{"compound": "Cs2Na3InO4", "space_group": "P2_1/c, monoclinic", "method": "HSE06 hybrid DFT", "calculated least direct gap [eV]": 3.67, "calculated band gap with spin-orbit coupling [eV]": 3.67}
{"compound": "Ba5Au5Zn2", "space_group": "C2/m, monoclinic", "method": "r2SCAN meta-GGA", "elastic constant (C46) [GPa]": 5.0}